{"compound": "substitutional iridium on an zirconium site in a-Ni50Zr50", "system": "mean over sites", "method": "PBEsol on r2SCAN geometries", "remark": "the same calculation in r2SCAN missed its lab check; a learned potential made the glass; some hops differ from the host atom's; only 1 site gave a value; sites were chosen for an easy hop of the host's atom", "activation energy of the vacancy hop relative to Zr's own (barrier difference less binding) [eV]": 0.91}
{"compound": "substitutional molybdenum on an zirconium site in a-Ni50Zr50", "system": "mean over sites", "method": "DFT-r2SCAN", "remark": "this method missed its lab check; a learned potential made the glass; only 1 site gave a value; sites were chosen for an easy hop of the host's atom", "activation energy of the vacancy hop relative to Zr's own (barrier difference less binding) [eV]": 0.92}
{"compound": "substitutional ruthenium on an zirconium site in a-Ni50Zr50", "system": "mean over sites", "method": "PBEsol on r2SCAN geometries", "remark": "the same calculation in r2SCAN missed its lab check; a learned potential made the glass; only 1 site gave a value; sites were chosen for an easy hop of the host's atom", "activation energy of the vacancy hop relative to Zr's own (barrier difference less binding) [eV]": 0.91}